DFT results

wurtzite Al0.75Sc0.25N with La on 16.7% of the cation sites ((0001) film at -3% biaxial strain, one quasi-random Al28Sc12La8N48 cell, uniform polarization reversal through the layered hexagonal structure) was studied in HSE06 on r2SCAN+rVV10 geometries (remark: not checked against measurements), where its ΔEsw (switching barrier) equals 405.9 meV per formula unit.
Within r2SCAN ΔSCF on r2SCAN+rVV10 geometries, an F atom (bonded to Hf, and to W of the surface; one of 3 alike) of intact adsorbed HfF4 on bare (110)-oriented tungsten surface (0.88 nm⁻² coverage) (remark: its lab check passed, but had no case like this) is found to have a F 1s core-electron binding energy (CEBE) from EF on a scale anchored to one measured line of 684.83 eV.